| Crystal | Space group | Functional | Result |
|---|---|---|---|
| CaAl2S4 | Fddd | r2SCAN+U, at the ground state's structure | estimated energy separation from the Ce³⁺ 5d state to the conduction band minimum 1.48 eV |
| ZnMg31O32 | Pm-3m | r2SCAN0 | calculated energy gap 7.85 eV |